Calculated properties

Compound	Symmetry	Case	Method	Remark	Result
cubic CeTh6HfO16	F-43m, cubic	-	r²SCAN	without LO-TO splitting	top zone-centre optical mode 610 1/cm
LiVO2(OH)2	C2/c	(11-1) surface	r2SCAN+rVV10	-	surface energy per unit area 0.51 J m⁻²